Calculated properties

At the DFT (LDA) level, Na2MgHgF6 (R3) (+0.5% uniaxial strain along [1-100]) shows an E_strain of 0.061 meV/atom and a uniaxial normal stress (compression negative) of 0.315 GPa.
At the SCAN+rVV10 level, NaLiIn2O4 (I-4) shows a hole effective mass (harmonic mean over directions) of 1.093 m_0.
At the DFT (LDA) level, CsKSb2SSe3 (P1) (-2.25% biaxial strain in the (001) plane) shows a mean atomic volume of 31.7 Å^3/atom.
At the PET-OMAD-S (machine-learned potential) level, Cu3Sc3SiSe8 (P-4) (ε_biax = -1.2% in the (001) plane) shows a frequency of the lowest Γ-point optical mode (negative values denote imaginary frequencies) of 29.66 cm^-1.